At the TASK on r2SCAN geometries level, R3m InGaZnO4 with Nb substituted for 6.25% of the In atoms (7.7×10²⁰ cm⁻³) (Ga/Zn layer-ordered crystal, charge-neutral dopants repeated periodically, cell at the pristine-host r2SCAN lattice, dopant site 3m, spin-orbit omitted) (remark: not checked against measurements; another form is close in energy, and other methods may prefer it; dopant states pin the Fermi level, so the carrier count is an estimate) shows an average position of the lowest majority-spin Nb d state in the conduction band above E_VBM of 3.54 eV, a minimum energy of the lowest spin-majority Nb d level in the CB, measured from the valence band maximum of 3.54 eV, a top of the lowest spin-majority Nb d-derived band in the CB, measured from the VBM of 3.54 eV, an occupation of the lowest majority-spin Nb d state in the CB of 1 % and a fraction on Nb of the lowest Nb d level in the majority-spin conduction band of 75 %.